Calculated properties

r2SCAN+rVV10 gives Cl6CsNaOs in C2 a ΔH_f of -1.37 eV atom⁻¹. r2SCAN gives GeH3O8Y3 in P21/m a ΔH_f of -2.69 eV atom⁻¹. r2SCAN gives Cu2Hf4Zn5 in P2/m a ΔH_f of -0.14 eV atom⁻¹. r2SCAN+rVV10 predicts that BiGaSn2 in P4/mmm has a ΔH_f of 0.21 eV atom⁻¹. r2SCAN+rVV10 predicts that Cl7IrNa3 in Cm has a ΔH_f of -1.41 eV atom⁻¹. r2SCAN+U predicts that CoO6Rh2Ti in R3 has a ΔH_f of -1.73 eV atom⁻¹. r2SCAN gives Ag5In2Ga2 in C2/m a ΔH_f of 0.02 eV atom⁻¹. r2SCAN predicts that Y3Pt4Si2 in C2/m has a ΔH_f of -1.28 eV atom⁻¹.